Calculated properties

Within DFT-PBE, an atomically thin sheet of ZrSnSSe₃ (+1.2% uniaxial strain along a shortest lattice vector) is found to have an energy relative to the unstrained cell of 0.988 meV/atom and a uniaxial stress, positive in tension of 0.636 N/m.